First-principles data

DFT-HSE06 predicts that Dy<sub>3</sub>SbO<sub>6</sub> (I2<sub>1</sub>3, cubic) (remark: 4f levels left out) has a calculated band gap of 3.47 eV. DFT-HSE06 gives Ga<sub>5</sub>Al<sub>4</sub>SbAs<sub>6</sub>P<sub>2</sub> (Imm2, orthorhombic) a net moment of 0.00 μB/atom.